First-principles data

first transition structure for solution-phase (water) scission of the Si–N linkage of Si(NH₂)F₂–NHSiH₃, a silicon nitride cluster model, by OH⁻ with N(CH₃)₄⁺, 3 further explicit waters, etchant at 1 mol/L, its parts already together, associative path; at this point: Si-O forms and H transfer / B3LYP-D4/C-PCM (remark: the vibrations don't confirm a saddle) / d(Si–N) for the bond to the leaving group 1.691 Å / imaginary frequency magnitude 28 cm⁻¹ / silicon–oxygen separation along the forming bond 2.904 Å / angle between the forming bond and the leaving-group bond 80 deg
first transition state in the aqueous cleavage of the Si-N bond of Si(NHSiH3)2(OH)-NHSiH3 (a cluster model of silicon nitride) by H2O2 (keeping its O-O bond), 3 further explicit waters, etchant at 1 mol/L, associative path; at this point: Si-O forms / B3LYP-D4/C-PCM / d(Si–N) for the bond to the leaving group 1.836 Å / imaginary frequency magnitude 106 cm⁻¹ / silicon–oxygen separation along the forming bond 2.487 Å / angle between the forming bond and the leaving-group bond 76 deg
transition state of the gas-phase ligand exchange Cu(iPr-amd) + SiH2Cl2 → CuH + SiHCl2N(C(CH3)(NCH(CH3)2))(CH(CH3)2), singlet path; iPr-amd: N,N'-diisopropylacetamidinate / ωB97X-D3(BJ) / interatomic distance R(Si-N) of the incipient bond 2.54 Å / Mayer bond index for the forming Si-N bond 0.25
IM3 of Si–N bond cleavage by F⁻(aq), SiF₃–N(CH₃)SiH₃ model cluster of SiCN, 3 further explicit waters, etchant at 1 mol/L, associative path; at this point: adduct / B3LYP-D4/C-PCM / d(Si–N) for the bond to the leaving group 2.027 Å / Si–O bond distance (new bond) 1.742 Å / bond angle between the newly attached and departing groups 89 deg